Computed values

Q: What does r²SCAN+rVV10 give for a Cs (110)/Li3N (10-10) stack (remark: this method failed a lab check: work of separation)?
A: The interfacial work of separation is 0.187 J/m^2.

Task: estimate the r²SCAN+rVV10 result for a MgAg (100)/NbGa3 (112) stack.
Answer: interfacial work of separation 2.17 J/m^2, minimum atom–atom distance between film and substrate 2.58 Å and contact potential across the interface -0.142 eV

Q: What does r²SCAN+rVV10 give for a Ni3Sn4 (001)/Co2MnGe (100) stack?
A: The interfacial work of separation is 3.87 J/m^2, the minimum atom–atom distance between film and substrate is 2.45 Å and the contact potential across the interface is 0.134 eV.

Task: estimate the r²SCAN+rVV10 result for a Ta (110)/monoclinic Al2O3 (100) stack (remark: this method failed a lab check: work of separation).
Answer: interfacial work of separation 1.41 J/m^2